First-principles data

At the DFT-r2SCAN level, Au6Ca2Ge3 in P-62m shows a density of states at the Fermi level of 0.40 per eV per atom.

At the DFT-r2SCAN level, BaSrPd4Ge2 in P-6m2 shows an energy width ΔE of the hyperbolic window of 0.78 eV and an average imaginary part of the interband relative permittivity (800–2500 nm) of 6.2.

At the DFT-r2SCAN level, ZnCuIrTi in I-4m2 shows a formation energy of -0.46 eV/atom.

At the DFT-r2SCAN level, RuSrO4Cl in P-1 shows a spontaneous magnetization of 0.088 T.

At the DFT-r2SCAN level, RhPt2Ga2 in P-3m1 shows an absorptive part of the interband relative permittivity at 3 eV of 12 and an absorptive part of the interband relative permittivity at 5 eV of 7.4.

According to r2SCAN+rVV10, IrSrBa2 in Immm has a barium electric field gradient (V_zz) of -3.15 ×10²¹ V/m², a Ba quadrupolar asymmetry parameter η_Q of 0.42, an abs(C_Q) for Ba of 18.0 MHz, a highest zero-field quadrupole resonance frequency of the Ba nuclei of 9.26 MHz, a strontium electric field gradient (V_zz) of -9.26 ×10²¹ V/m² and a Sr quadrupolar asymmetry parameter η_Q of 0.01.

According to r2SCAN+rVV10, C12H11NO6 in P-1 has a conduction-band density-of-states effective mass of 8.0 m0, an effective DOS N_c (T = 300 K) of 5.7e+20 per cm³, an energy separation between the two lowest conduction bands of 0.03 eV, an effective mass (holes) of 13 m0, a DOS effective mass m*_DOS (holes) of 10 m0 and an effective density of states for holes at T = 300 K of 8e+20 per cm³.

At the DFT-r2SCAN level, AuInCr4S8 in F-43m shows a K/G of 2.53, a v_l of 5.43 km s⁻¹, a shear sound velocity of 2.76 km s⁻¹, an average sound velocity of 3.09 km s⁻¹, a Debye temperature θ_D of 345 K and a κ_min of 0.85 W/m-K.

At the DFT-r2SCAN level, MnFeCoSb in F-43m shows a Mn magnetic moment of 3.30 μ_B, a Fe magnetic moment of 0.90 μ_B and a Co magnetic moment of 1.06 μ_B.

According to r2SCAN+rVV10, TiCs2Te2Se in P-1 has an electron effective mass m* of 48.00 m0.

At the DFT-r2SCAN level, GdCeAs in I4/mmm shows a shortest Ce–Ce distance of 2.95 Å and a shortest Gd–As distance of 3.03 Å.

According to DFT-r2SCAN, HoPaSi2O8 in I-4m2 (remark: 4f levels left out) has an E_hull of 0.0 meV per atom and a crystal density of 6.58 g/cm^3.